{"compound": "NbW", "space_group": "Pm-3m", "method": "WC", "density of states within about 0.2 eV of the Fermi level [states/eV per atom]": 0.560, "mean Fermi velocity [10⁵ m/s]": 8.507}
{"compound": "Cu2NiAg", "space_group": "F-43m", "method": "DFT (LDA)", "density of states within about 0.2 eV of the Fermi level [states/eV per atom]": 0.418, "mean Fermi velocity [10⁵ m/s]": 6.307}
{"compound": "Cr3Nb3Si2", "space_group": "R32", "method": "DFT-PBEsol", "density of states within about 0.2 eV of the Fermi level [states/eV per atom]": 0.520}
{"compound": "InAlO3", "space_group": "Pm-3m", "method": "DFT-PBE", "density of states within about 0.2 eV of the Fermi level [states/eV per atom]": 0.259, "shear modulus (Hill average) [GPa]": 83.73, "Young's modulus (Hill average) [GPa]": 217.6, "elastic constant C11 [GPa]": 269.7, "elastic constant C12 [GPa]": 135.9, "elastic constant C44 [GPa]": 97.29}
{"compound": "AgInBi", "space_group": "Imm2", "method": "PBE+D3(BJ)", "density of states within about 0.2 eV of the Fermi level [states/eV per atom]": 0.437, "mean Fermi velocity [10⁵ m/s]": 9.114}
{"compound": "Fe2P-type Pt2Ge", "system": "uniaxial strain ∥ [1-100]: +2.25%", "method": "revPBE", "density of states within about 0.2 eV of the Fermi level [states/eV per atom]": 0.216}
{"compound": "SiSb", "space_group": "P-6m2", "method": "DFT-r2SCAN", "density of states within about 0.2 eV of the Fermi level [states/eV per atom]": 0.478, "mean Fermi velocity [10⁵ m/s]": 13.62}
{"compound": "CrB", "space_group": "Cmcm", "system": "-1.6% biaxial strain in the (001) plane", "method": "DFT-PBEsol", "density of states within about 0.2 eV of the Fermi level [states/eV per atom]": 0.648, "mean Fermi velocity [10⁵ m/s]": 3.494, "energy relative to the unstrained cell [meV/atom]": 9.313, "mean in-plane stress, positive in tension [GPa]": -11.63}